Computed values

HfCo₂B₂ (space group I4/mmm, No. 139) by LDA -> computed band gap E_g 0.00 eV
wurtzite magnesium telluride (space group P6₃mc, No. 186) by PBEsol+D3(BJ) -> computed largest gap near E_F 2.396 eV, computed energy separation between the highest filled and lowest empty states 2.396 eV [experimental value: band gap = 3.49 eV (β, wurtzite, direct)]